First-principles data

Compound & Symmetry & Functional & Remark & Result \\
\hline
LaHg2Tl & Fm-3m & PET-MAD-S 1.6 (machine-learned potential) & - & VRH shear modulus G 9.41 GPa; aggregate Young's modulus Y (VRH) 26.60 GPa; stiffness matrix element C11 55.37 GPa; stiffness matrix element C12 48.57 GPa; stiffness matrix element C44 18.06 GPa; Poisson's ratio ν_H in the Hill approximation 0.413 \\
MgCd2O3 & P3m1 & GGA-PBEsol & - & VRH shear modulus G 20.76 GPa; aggregate Young's modulus Y (VRH) 58.47 GPa; stiffness matrix element C11 131.2 GPa; stiffness matrix element C12 87.45 GPa; stiffness matrix element C13 94.77 GPa; stiffness matrix element C33 146.8 GPa \\
LaCe2SnO & P4/mmm & SevenNet-0 (machine-learned potential) & - & VRH shear modulus G 21.00 GPa; aggregate Young's modulus Y (VRH) 57.17 GPa; stiffness matrix element C11 122.8 GPa; stiffness matrix element C12 44.58 GPa; stiffness matrix element C13 45.45 GPa; stiffness matrix element C33 102.7 GPa \\
MnAl2PbO6 & R3 & HSE06 hybrid DFT & not the ground state & VRH shear modulus G 84.77 GPa; aggregate Young's modulus Y (VRH) 219.4 GPa; stiffness matrix element C11 349.3 GPa; stiffness matrix element C12 131.7 GPa; stiffness matrix element C13 88.68 GPa; stiffness matrix element C33 293.6 GPa \\
MgNi2Cl6 & C2/m & r2SCAN+rVV10 & - & VRH shear modulus G 16.31 GPa; aggregate Young's modulus Y (VRH) 41.04 GPa; largest on-site spin moment 1.601 μB; Poisson's ratio ν_H in the Hill approximation 0.259 \\
MgRh4Al3 & I4/mmm & PET-MAD-S 1.6 (machine-learned potential) & - & VRH shear modulus G 110.1 GPa; aggregate Young's modulus Y (VRH) 271.4 GPa; frequency of the highest optical mode at Γ in the computed cell 395.0 cm⁻¹; energy relative to the ordered P4/mmm structure 1.375 meV per atom; Poisson's ratio ν_H in the Hill approximation 0.232; polycrystalline longitudinal sound velocity 6.303 km s⁻¹ \\
VCrMo2C2N2 & P-3m1 & MACE-MPA-0 (machine-learned potential) & - & VRH shear modulus G 172.1 GPa; aggregate Young's modulus Y (VRH) 450.2 GPa; stiffness matrix element C11 594.2 GPa; stiffness matrix element C12 261.9 GPa; stiffness matrix element C13 263.3 GPa; stiffness matrix element C33 779.9 GPa \\
In6P4AsSb & P3m1 & PET-MAD-S 1.6 (machine-learned potential) & - & VRH shear modulus G 26.68 GPa; aggregate Young's modulus Y (VRH) 69.61 GPa; stiffness matrix element C11 95.96 GPa; stiffness matrix element C12 44.17 GPa; stiffness matrix element C13 34.30 GPa; stiffness matrix element C33 117.7 GPa \\